DFT results

compound	symmetry	method	remark	result
VW3Se6Te2	P-6m2	rev-vdW-DF2	-	spin polarisation near the Fermi level -20.29 %; highest spin magnetic moment among all atomic sites 0.758 μ_B
BaMoWO6	P-31m	DFT-r2SCAN	doubtful: a missing or small moment may come from starting with too little spin, or none	spin polarisation near the Fermi level 37.41 %
Cs2KVCl6 (cesium potassium vanadium chloride)	Fm-3m, #225	MS2	-	spin polarisation near the Fermi level 100 %; highest spin magnetic moment among all atomic sites 1.886 μ_B
HoFe3B2 (holmium iron boride)	P6/mmm, #191	HISS	-	spin polarisation near the Fermi level -60.30 %; highest spin magnetic moment among all atomic sites 3.196 μ_B